DFT results

formula; case; functional; remark; log10(k_rev/s⁻¹) at 300 °C, per site at unit coverages
RhH(CO)4(a) → Rh(CO)4(a) + H(a) on the Rh(111) facet; -; harmonic transition-state theory on r2SCAN+rVV10//rev-vdW-DF2; "the same calculation in rev-vdW-DF2 missed its lab check on barriers; a ligand is bound by another atom than usual; it probably has a faster way to split; the slab's lower magnetic state isn't used"; 5.4
reaction OH* → H* + O* on Si-terminated IrSi(011) (axes b < a < c) precovered with 15.3 Si per nm²; 1.57 nm² surface supercell; harmonic transition-state theory on rev-vdW-DF2; "this method missed its lab check on clean surfaces' barriers; the surface itself rearranges; the barrier may be too high, as the path starts above the reactants' lowest state; the layer is metastable"; -1.0
Al(CH3)3* dissociation to Al(CH3)2* + CH3* on Ni-precovered NiAl(110) (Al/Ni termination, 22.4 Ni adatoms nm⁻²); 0.94 nm² surface supercell; harmonic transition-state theory on optB88-vdW//rev-vdW-DF2; "the same calculation in rev-vdW-DF2 missed its lab check on clean surfaces' barriers; an adsorbed state may be short-lived; the surface itself rearranges; the program warned about an electronic state; the layer rearranges into a lower form than its reference"; 7.5
reaction Ru(cymene)(tmm)* + O* → Ru(cyclo[C(C(CH3)2)CHCHC(CH3)CHCH])(tmm)* + OH* on Ru(0001); cymene: p-cymene, tmm: trimethylenemethane; harmonic transition-state theory on RPBE//rev-vdW-DF2; "an adsorbate's ring lies on the surface, and has nearly left its metal; only an estimate, as no saddle converged"; -14.2